First-principles data

DFT (r2SCAN) run on orthorhombic Zr2MoCoIr2Si3 (Amm2) finished: DOS near E_F (about ±0.2 eV) = 0.291 states/eV per atom, spin polarization P close to the Fermi level = -34.02 %, largest single-site spin moment (m_max) = 1.149 μB
r²SCAN-L run on A15 trichromium silicide, (001) in-plane biaxial strain of +3% finished: DOS near E_F (about ±0.2 eV) = 0.730 states/eV per atom, strain energy = 32.79 meV per atom, average in-plane normal stress (+ tensile, − compressive) = 14.76 GPa
DFT-PBEsol run on Pd2Pt2Al (I4/mmm), on the lattice of Pd2Au2Al finished: DOS near E_F (about ±0.2 eV) = 1.111 states/eV per atom
DFT (r2SCAN) run on tetragonal YScS (yttrium scandium sulfide) (P4/nmm) finished: DOS near E_F (about ±0.2 eV) = 0.678 states/eV per atom, shear modulus (VRH average) = 57.71 GPa, Young's modulus (Voigt–Reuss–Hill average) = 140.1 GPa, elastic modulus C11 = 148.4 GPa, elastic modulus C12 = 66.25 GPa, elastic modulus C13 = 39.18 GPa
HSEsol run on hexagonal ordered Ta0.5Nb0.5Pd3 (P-6m2) finished: DOS near E_F (about ±0.2 eV) = 0.385 states/eV per atom
AM05 run on MgLaPt (C2/m), at 2 GPa finished: DOS near E_F (about ±0.2 eV) = 0.674 states/eV per atom
hybrid DFT (HSE06) run on TaNbVN3 (P3m1), +1.5% biaxial strain in the (0001) plane, other dimensions held finished: DOS near E_F (about ±0.2 eV) = 0.031 states/eV per atom
DFT-PBEsol run on rhombohedral Hf3RuC2N2 (R-3m) (remark: doubtful: the k-mesh, or the interpolation on it, may be too coarse) finished: DOS near E_F (about ±0.2 eV) = 0.306 states/eV per atom
DFT (r2SCAN) run on tetragonal Al-Ga compound AlGa2 (I4/mmm), keeping the InGa2 lattice finished: DOS near E_F (about ±0.2 eV) = 0.400 states/eV per atom
mBEEF run on rhombohedral HfWTi3C5 (hafnium tungsten titanium carbide) (R3m) finished: DOS near E_F (about ±0.2 eV) = 0.214 states/eV per atom
r²SCAN-L run on orthorhombic Al2TaC2 (aluminum tantalum carbide) (Immm) finished: DOS near E_F (about ±0.2 eV) = 0.391 states/eV per atom
MVS run on orthorhombic Ti-Mn-Fe-Pt compound TiMnFePt (Pmmm) (remark: doubtful) finished: DOS near E_F (about ±0.2 eV) = 0.535 states/eV per atom, mean carrier speed at the Fermi energy = 2.942 10⁵ m/s, spin polarization P close to the Fermi level = -78.60 %, largest single-site spin moment (m_max) = 3.437 μB
WC run on monoclinic Sc6ZrSnO2 (scandium zirconium tin oxide) (Cm) finished: DOS near E_F (about ±0.2 eV) = 1.038 states/eV per atom
DFT-PBEsol run on orthorhombic V-Mo-Mn compound V6MoMn (Cmmm) finished: DOS near E_F (about ±0.2 eV) = 1.066 states/eV per atom
DFT (r2SCAN) run on tetragonal Sr-Zn-Ga-Sn compound Sr2Zn4Ga3Sn (P-4m2), (110) in-plane biaxial strain of +2.4% finished: DOS near E_F (about ±0.2 eV) = 0.343 states/eV per atom, strain energy = 7.433 meV per atom, average in-plane normal stress (+ tensile, − compressive) = 2.346 GPa
HSE06+D3(BJ) run on 2H-tantalum diselenide (P6_3/mmc), -3% [11-20] uniaxial strain finished: DOS near E_F (about ±0.2 eV) = 0.626 states/eV per atom